| Compound | Space group | Case | Theory | Compression modulus [GPa] |
|---|---|---|---|---|
| La4SbP2Te | P2/m | on the lattice of La4SbP2Se | hybrid DFT (HSE06) | 80 |
| V5MnFe4 | P4/mmm | - | PET-OMat-S (machine-learned potential) | 206 |
| C16H12O2Se9 | P-1 | - | rVV10 | 13 |
| Sc8AsP3Te4 | R-3m | - | DFT (PBEsol) | 84 |
| Ga3VO7 | R3m | - | PET-MAD-S 1.6 (machine-learned potential) | 147 |
| Sc2CuAl3 | P3m1 | - | PET-OMAD-S (machine-learned potential) | 81 |
| GaAl2Sb3 | P3m1 | - | DFT (PBEsol) | 53 |
| KInSe2 | R-3m | on the lattice of AgInSe2 | SevenNet-l3i5 (machine-learned potential) | 91 |
| Ti2Ru | P-3m1 | - | MACE-MPA-0 (machine-learned potential) | 173 |
| CrPt2Al4 | R-3m | - | DFT (r2SCAN) | 157 |
| ordered Si1.5Sn0.5C | P3m1 | - | MACE-MPA-0 (machine-learned potential) | 111 |
| ordered SrMg0.5Cd1.5 | Cm | keeping the Sr2MgAl3 lattice | DFT (r2SCAN) | 48 |
| MgZr2Pt9 | P4/mmm | - | EAM (force field) | 127 |
| Ti6VCrMn8 | I4/mmm | - | PET-OMat-S (machine-learned potential) | 158 |
| Ta2Co9Ni | P4/mmm | - | EAM (force field) | 201 |
| Ba3FeNb2O9 | P-3m1 | - | PET-OMat-S (machine-learned potential) | 112 |
| CrPt5 | P4/mmm | - | MACE-MPA-0 (machine-learned potential) | 233 |
| Hg3Cd5S7Se | P3m1 | - | Stillinger-Weber (force field) | 63 |
| HgInGa4Se8 | P-42m | - | PET-OMAD-S (machine-learned potential) | 36 |
| Fe8Co | I4/mmm | - | EAM (force field) | 173 |
| CdAuF5 | P-1 | - | DFT (r2SCAN) | 29 |
| Y2Ag2In3 | C2/m | - | PET-OMat-S (machine-learned potential) | 66 |
| Ba4HgPb2 | R-3m | - | DFT (r2SCAN) | 23 |
| K5PtAgO2 | P4/mmm | - | AM05 | 25 |
| TiPdSi | P-62m | - | DFT (PBEsol) | 182 |
| RuAl2 | Pnma | - | vdW-DF2 | 141 |
| BaCaPd2Si2 | P4mm | - | MACE-MPA-0 (machine-learned potential) | 33 |
| CrCo2Zn3 | Cmmm | - | PET-OMat-S (machine-learned potential) | 115 |
| Cd4SSe2Te | I-42m | - | PET-OMat-S (machine-learned potential) | 44 |
| Sb6MoO12 | R-3 | - | PBEsol0 | 26 |
| MnRu2PtNi4 | P4/mmm | - | DFT (PBEsol) | 247 |
| ScLiAlSn | Pmmm | keeping the ScAgAlSn lattice | HSE12s | 58 |